First-principles data

| Formula | Space group | Functional | Average distance between each Pt atom and its closest neighbour [Å] | Average distance between each Pd atom and its closest neighbour [Å] |
|---|---|---|---|---|
| Y2Pd2Pt4Si | C2/m | r2SCAN | 2.379 | 2.394 |